Simulation summary

Crystal & Symmetry & Case & Method & Remark & Theoretical smallest direct gap [eV] & experiment \\
\hline
InGa7P8 & P3m1 & +1% biaxial strain in the (0001) plane & HSE06@PBE & - & 1.606 & - \\
B6N5As & Cm & - & optB86b-vdW & - & 1.280 & - \\
orthorhombic NaH2N & - & uniaxial strain ε = +1.5% along [001] & mBJ & - & 5.124 & - \\
CaSnCl4 & P4/nmm & with the lattice vectors of CaGeCl4 & rev-vdW-DF2 & - & 2.849 & - \\
α-PtO2 & P-3m1 & - & r²SCAN & - & 2.224 & - \\
AlBN2 & P3m1 & - & HSE06 & - & 5.763 & - \\
Ba3HfZrO7 & I4mm & - & PBE & - & 3.302 & - \\
ordered In0.25Al0.75As & P-4m2 & - & GW (G0W0 from PBE) & - & 1.758 & - \\
ordered Sn0.5Ge0.5Se & - & nanosheet, uniaxial strain of +1% parallel to the shortest primitive vector & LDA & doubtful: the k-points may have missed a band edge, or a crossing of bands & 1.167 & - \\
elpasolite CLLC & - & - & PBE0@PBE & doubtful: the result may have an error that comes from the set-up or the analysis & 8.996 & - \\
rutile (titania) & - & biaxial ε_∥ = -0.5%, (001) plane & GW (G0W0 from PBEsol) & - & 3.268 & unstrained TiO2 (rutile, P42/mnm): smallest direct gap = 3.2 eV \\
WMoS3Se & P3m1 & -2.25% biaxial strain in the (0001) plane & HSE06@PBE & - & 2.176 & - \\
MgSiNSb & P3m1 & uniaxial strain ε = -1% along [0001] & GW (G0W0 from LDA) & - & 0.792 & - \\
TaNbO5 & Pm & biaxial ε_∥ = +2.4%, (001) plane & HSE06 & - & 3.159 & - \\
HfS2 (hafnium disulphide) & - & nanosheet, with the lattice vectors of HfSe2 & WC & - & 2.039 & - \\
Zn4S2SeTe & P3m1 & - & HSE06 & - & 1.276 & - \\